Simulation summary

[r2SCAN+rVV10] KHPO3F in P21: net magnetic moment μ = 0.00 Bohr magnetons per atom
[r²SCAN] monoclinic CoSi(PO4)2 in C2, monoclinic: net magnetic moment μ = 0.00 Bohr magnetons per atom